methylated amorphous SiO<sub>2</sub> with 2.8 Si-CH<sub>3</sub>/nm² and 1.4 OH/nm² (model of SiOCH), reaction Ru(tmm)(CO)3 → Ru(tmm)(CO)2* + CO (Ru(tmm)(CO)3 = tricarbonyl(trimethylenemethane)ruthenium) at a full inhibitor layer of butyltrihydroxysilane (bound by Si(nBu)(OH)3 → SiC4H11O3* + H*; 2.8 per nm²), A = 1.45 nm² per cell / HSE06-D3(BJ)//r2SCAN+rVV10 (remark: not checked against measurements; a surface atom is drawn up, over an unknown barrier; an unconfirmed saddle; one patch of a glass that a learned potential made; the slab may have a lower form) / E<sub>TS</sub> relative to the separated reactants 1.59 eV / activation energy from the adsorbed state 2.18 eV / transition-state energy difference between the inhibited and uninhibited surfaces (inhibited − uninhibited, each at its best site) 0.44 eV
amorphous indium gallium zinc oxide with an atomic ratio of In:Ga:Zn = 1:4:1, In atom (neighbours O at 2.14, 2.15, 2.17, 2.19, 2.22 and 2.39 Å; nearest metal Ga at 3.04 Å; 4.05 Å from the defect) at an O vacancy holding two H (charge +1; as H2; the missing O was bonded to 1 In and 2 Ga; nearest metals Ga at 2.1 Å, In at 2.5 Å, Ga at 2.6 Å, Ga at 2.9 Å and Ga at 3.4 Å) / r2SCAN (remark: a learned potential made the glass; this form is never the stable one in HSE06) / atomic s spin population ρ<sub>s</sub> in the PAW sphere 0.002 electrons / α minus β p-electron population in the atom's PAW sphere 0.000 electrons / d-orbital spin population in the atom's PAW sphere 0.000 electrons
Al vacancy on Al-terminated D023 Al3Zr(001), unreconstructed, termination with the lowest surface energy / RPBE (remark: the same calculation in r2SCAN missed its lab check on pure metals' adatoms; this ideal face wouldn't be stable in equilibrium) / activation energy for migration 0.37 eV / diffusion activation energy Q = E<sub>f</sub> + E<sub>m</sub>, stoichiometric crystal at 300 °C 0.70 eV
an antiparallel bilayer of boron phosphide on MoS2 in AbA Ba stacking, sites lettered from the bottom, anions in capitals, strained to a common lattice / optB86b-vdW (remark: not checked against measurements) / change in electrostatic potential from the bottom vacuum to the top vacuum 157.5 mV / interlayer C-mode frequency (rigid-layer approximation) 11.7 cm-1 / wavenumber of the rigid-layer breathing mode 55.4 cm-1
HfSi (space group #62), 0.2 at.% Si-rich / r2SCAN + transition-state theory with r2SCAN vibrations (remark: this method missed its lab check on diffusion in compounds; a lower path may exist) / E<sub>a</sub> of Si net-transport diffusivity (not tracer) at 300 °C, ∥ c 3.34 eV / log10 D_Si (cm²/s) at 100 °C, ∥ c, net transport, not tracer -50.8 / log10 D_Si (cm²/s) at 300 °C, ∥ c, net transport, not tracer -35.0 / log10 D_Si (cm²/s) at 400 °C, ∥ c, net transport, not tracer -30.7 / D<sub>0</sub>,c(Si), net-transport diffusivity, not tracer 2e-06 cm²/s / c-axis diffusion activation volume of Si for net transport, not tracer diffusion 1.42 atomic volumes
non-crystalline In-Zn oxide of metal composition In:Zn = 1:1, O atom (bonded to 1 In and 3 Zn at 1.95 to 2.08 Å), no defects, quench #2 / LAK on r2SCAN geometries (remark: such values missed their lab check; a learned potential made the glass) / oxygen-17 quadrupolar coupling C_Q -3.01 MHz
substitutional chlorine impurity (Cl_O) in amorphous In-Ga-Zn-O of composition In:Ga:Zn = 1:3:2, on the oxygen site formerly bound to gallium at 1.85 Å, indium at 2.06 and 2.12 Å and zinc at 2.47 Å / HISS (remark: a learned potential made the glass; not checked against measurements; one site in one model; includes a lasting rearrangement of the glass) / (+/-) defect level below the bottom of the conduction band 0.46 eV
gaseous NbO(OMe)⁺, doublet, cation of: methoxooxoniobium / ωB97X-D3(BJ) / Hirshfeld charge of the niobium atom 1.25 e / Hirshfeld charge on the terminal O atom bonded to the central Nb -0.29 e / total Hirshfeld charge of the OCH₃ ligand 0.04 e / Hirshfeld atomic spin population of niobium 0.97 / Hirshfeld spin density on the terminal O of the central Nb atom 0.00 / integrated spin density on the MeO moiety (Hirshfeld partitioning) 0.02